Calculations on a free-standing (111) film of 5 cation layers cut from non-polar orthorhombic (Pbcn) Hf0.5Zr0.5O2 (indexed on a 4.9 × 5.7 × 5.2 Å cell, Hf and Zr in alternate planes, with 4 H2O taken up on each face per 48 Å² cell) with one-shot HSE06 on r²SCAN+rVV10 orbitals and geometries (remark: not checked against measurements; some molecules are loosely bound and turn easily; sensitive to the arrangement of H; the k-mesh can miss a band edge) yield an ionization potential (IP) at the face with the higher vacuum level of 8.07 eV, an ionization potential (IP) at the face with the lower vacuum level of 7.32 eV, a χ (face with higher E_vac) of 1.75 eV, an E_vac − E_CBM on the side where the vacuum level is lower of 1.00 eV and a theoretical bandgap energy (counting any surface states) of 6.32 eV.
With one-shot HSE06 on r²SCAN+rVV10 orbitals and geometries, we obtain for a freestanding (010)-oriented monoclinic HfO2 (P21/c) thin film with a thickness of 6 cation layers (O adatoms bound as peroxide, 1 per 26 Å² on each surface) (remark: this method missed its lab check; the k-mesh can miss a band edge) a mean bulk-based ionization potential (IP) of the top and bottom surfaces of 8.90 eV.
Calculations on a freestanding (010)-oriented ZrO2 thin film 3 cation layers thick, cut from the ferroelectric orthorhombic Pca2_1 phase (bulk P ∥ c, clean slab) with r²SCAN+rVV10 (remark: not checked against measurements; it may have no barrier to the lower form; only metastable; the k-mesh can miss a band edge) yield an ionization potential (IP) at the face with the higher vacuum level of 7.35 eV, an ionization potential (IP) at the face with the lower vacuum level of 7.03 eV, a χ (face with higher E_vac) of 3.59 eV, an E_vac − E_CBM on the side where the vacuum level is lower of 3.27 eV and a theoretical bandgap energy (counting any surface states) of 3.76 eV.